First-principles data

r2SCAN predicts that AlCu5 in P-62m has a free-carrier plasma frequency of 8.09 eV, a square root of the mean-square Fermi velocity of 10.6 ×10⁵ m/s, a bulk resistivity × electron mean free path of 8.14 ×10⁻¹⁶ Ω m², a smallest principal plasma frequency of 7.70 eV, a plasma frequency along the direction where it is highest of 8.82 eV and a best-axis ρλ of 6.91 ×10⁻¹⁶ Ω m².